Calculated properties

crystal; system; theory; remark; ⟨d⟩ of the stretching bonds [Å]
a-SiO₂ surface at a coverage of 4.1 OH/nm²; "band of the O-C stretch of CH2 bonded to C and O (mixed with the C-C stretch of CH3 bonded to C; one mode per cell) at the reacting site after the step O-H* + SiMe3(OEt) → O-SiMe2(OEt)* + CH4, in-plane cell area of 1.5 nm²"; PBEsol; "one small patch, and a learned potential made the glass; the product may have lower forms"; 1.445